At the BLYP level, La6IrRhO14 (space group C2/m) (remark: doubtful: it includes the strain energy of another functional's geometry) shows an energy of mixing from La3IrO7 and La3RhO7 in the Cmcm structure of -7.939 meV/atom.